DFT results

CdB2GeO6 [R-3]
functional: hybrid DFT (HSE06)
elastic constant C13: 95.77 GPa
elastic constant C33: 182.7 GPa
elastic constant C44: 47.05 GPa
Poisson's ratio (Hill average): 0.301
longitudinal speed of sound in a polycrystal: 7.100 km/s
transverse speed of sound in a polycrystal: 3.788 km/s

CuCd2GaTe4 [I-4]
functional: DFT-LDA
elastic constant C13: 43.20 GPa
elastic constant C33: 67.51 GPa
elastic constant C44: 28.22 GPa
Poisson's ratio (Hill average): 0.324
longitudinal speed of sound in a polycrystal: 3.623 km/s
transverse speed of sound in a polycrystal: 1.847 km/s

Cs2NaNbSe4 [I-42m]
functional: DFT-LDA
elastic constant C13: 6.17 GPa
elastic constant C33: 48.39 GPa
elastic constant C44: 2.70 GPa
Poisson's ratio (Hill average): 0.357

BaMgAu2 [R-3m]
functional: AM05
elastic constant C13: 28.15 GPa
elastic constant C33: 64.76 GPa
elastic constant C44: 23.49 GPa
Poisson's ratio (Hill average): 0.275
longitudinal speed of sound in a polycrystal: 3.111 km/s
transverse speed of sound in a polycrystal: 1.734 km/s